Sc2TiN3 (space group Cmmm, orthorhombic) by HSE12s (remark: doubtful: it includes the strain energy of another functional's geometry) => energy relative to the I4/mmm order 8.285 meV/atom
InAl5As3P3 (space group P3m1, trigonal), -2.25% uniaxial strain along [11-20] by GFN1-xTB (tight binding) => energy relative to the unstrained cell 2.656 meV/atom, uniaxial stress, positive in tension -1.769 GPa
LaCuAl4Ge2 (space group R-3m, rhombohedral) by MACE-MPA-0 (machine-learned potential) => bulk modulus 80 GPa
CaPd2SiP (space group I4mm, tetragonal) by PET-OMat-S (machine-learned potential) => shear modulus (Hill average) 39.26 GPa, Young's modulus (Hill average) 105.0 GPa, elastic constant C11 163.0 GPa, elastic constant C12 58.62 GPa, elastic constant C13 88.20 GPa, elastic constant C33 174.8 GPa
V5RuGe2 (space group P-4m2), -2.4% uniaxial strain along [100] by HSE03 => volume 12.8 Å³ per atom
NaGaCl3Br (space group P1, triclinic) by HSE06 => calculated band gap 5.25 eV
Pd7AuIn4 (space group P-6m2) by r2SCAN => density of states within about 0.4 eV of the Fermi level 0.345 states/eV per atom
Sc2AlInTe6 (space group Cm) by MS1 => density of states within about 0.2 eV of the Fermi level 0.080 states/eV per atom
CoB2PbO6 (space group R-3, rhombohedral) by HLE16 => largest spin moment on one atom 2.660 μB
MgHgZnTe3 (space group Imm2), +5.4% shear strain between [010] and [001] by HSE06 => mean electron effective mass 0.11 electron masses
NbMnPd6 (space group P4/mmm, tetragonal), at 10 GPa by r2SCAN => volume 14.4 Å³ per atom
TaW2S6 (space group Cm), -0.8% uniaxial strain along [010] by r2SCAN+D3(BJ) => lattice constant a 12.30 Å, lattice constant b 3.204 Å, lattice constant c 9.624 Å, density 7.513 g/cm³, mean distance to the nearest neighbour 2.411 Å, shortest distance from Ta to its first shell of neighbours 2.432 Å
MgFePdPt (space group Pmm2, orthorhombic) by r2SCAN => volume 14.7 Å³ per atom
Mn2Ga5 (space group P4/mbm), -3% biaxial strain in the (001) plane by r2SCAN => strain normal to the (001) plane 1.162 %
Ba2SnTiO6 (space group Fm-3m, cubic), -3% uniaxial strain along [110] by PET-MAD-S 1.6 (machine-learned potential) => volume 13.2 Å³ per atom
VWSe3Te (space group C2/m, monoclinic) by rev-vdW-DF2 => density of states within about 0.4 eV of the Fermi level 0.506 states/eV per atom